Calculated properties

PET-MAD-S 1.6 (machine-learned potential) gives orthorhombic BiCdAu6 [Pmm2, orthorhombic] a formation energy of -0.02 eV/atom.